Computed values

Compound, Space group, Case, Method, Volume [Å³ per atom]
Ga₂YLaO₆, P4/mmm, under 6 GPa, LDA, 10.7
Mg3Zn2O5, C2/m, -3% uniaxial strain along [001], GGA-PBEsol, 9.4